crystal & case & functional & remark & ⁷¹Ga quadrupole coupling C_Q (eQV_zz/h) [MHz] \\
\hline
low-density non-crystalline InGaZnO$_{4}$ (mass density 5.53 g/cm³) & Ga atom (bonded to 4 O at 1.81 to 1.86 Å), defect-free, quenched sample 6 & r²SCAN with semicore states & such values missed their lab check; a learned potential made the glass & 8.2 \\